Neutral V_{Pd} in Y₇Pd₂Se₂ (Imm2) (periodic cell with 33 atoms) was studied in rev-vdW-DF2, where its density of states within about 0.4 eV of the Fermi energy equals 0.975 states/eV per atom.

Within HISS, the CoNiW₂P₄(101̄0) surface (P3̄m1) (slab thickness = 8.6 Å) (remark: doubtful: it includes the strain energy of another functional's geometry) is found to have a surface energy γ of 2.34 J/m2.